Calculated properties

We ran DFT-r2SCAN on an O atom (of a hydroxyl; neighbours Zn at 1.99 Å (which has 4 O), Ga at 2.07 Å (5 O), In at 2.22 Å (3 O); H at 0.970 Å; 0.97 Å from the defect) at interstitial H (charge -1; as a hydroxyl; nearest metals Zn at 2.5 Å, Ga at 2.6 Å, In at 2.7 Å, Zn at 2.8 Å and Ga at 3.0 Å) in a-InGaZnO₄ (low density, 5.53 g/cc) (remark: not checked against measurements; a learned potential made the glass; the structure isn't a minimum in HSE06; metals trap two of the electrons, and in HSE06 such forms are almost never as stable as charge +1; includes a lasting rearrangement of the glass; without the cell's charged background, about 0.2 eV higher per unit of positive charge; with the core hole its sign may differ) and found that its initial-state O 1s binding-energy shift (relative to its element's mean in the defect-free film) is 1.42 eV and its initial-state O 1s binding-energy shift (relative to the same atom without the defect) is 1.81 eV.